First-principles data

NbVO4 [Cmm2] by r2SCAN+U => mean Bader charge (Nb) 2.86 e, mean Bader charge (V) 2.03 e, mean Bader charge (O) -1.22 e
Sr2Pd3Bi [R-3m] by r2SCAN => mean Bader charge (Sr) 1.33 e, mean Bader charge (Pd) -0.76 e, mean Bader charge (Bi) -0.39 e
Cs2Si2S5 [C2/c] by r2SCAN+rVV10 => mean Bader charge (Cs) 0.84 e, mean Bader charge (Si) 2.69 e, mean Bader charge (S) -1.41 e
Y6Mg23 [Fm-3m] by r2SCAN => mean Bader charge (Y) 1.15 e
Ba2In5Ge3 [P-4m2] by r2SCAN => mean Bader charge (Ba) 1.27 e, mean Bader charge (In) -0.20 e, mean Bader charge (Ge) -0.52 e
C25H31O2Rh [P1] by r2SCAN+rVV10 => mean Bader charge (Rh) 0.72 e, mean Bader charge (H) 0.02 e, mean Bader charge (C) 0.04 e, mean Bader charge (O) -1.18 e
CeEuNi2Sn4 [Amm2] by r2SCAN => mean Bader charge (Ce) 1.46 e, mean Bader charge (Eu) 1.32 e, mean Bader charge (Ni) -0.64 e, mean Bader charge (Sn) -0.38 e
NaGeWO5 [C2/c] by r2SCAN+U => mean Bader charge (Na) 0.90 e, mean Bader charge (Ge) 2.48 e, mean Bader charge (W) 2.97 e, mean Bader charge (O) -1.27 e
NbCo5Al4 [P4/mmm] by r2SCAN => mean Bader charge (Nb) 0.87 e, mean Bader charge (Co) -1.75 e, mean Bader charge (Al) 1.98 e
In2SnSe5 [P1] by r2SCAN+rVV10 => mean Bader charge (In) 1.11 e, mean Bader charge (Sn) 1.23 e, mean Bader charge (Se) -0.69 e
ZrPdPtAu [I-4m2] by r2SCAN => mean Bader charge (Zr) 1.87 e, mean Bader charge (Pd) -0.39 e, mean Bader charge (Pt) -0.86 e, mean Bader charge (Au) -0.62 e
CsRb2MnH6 [Fm-3m] by r2SCAN => mean Bader charge (Cs) 0.74 e, mean Bader charge (Rb) 0.80 e, mean Bader charge (Mn) 1.02 e, mean Bader charge (H) -0.56 e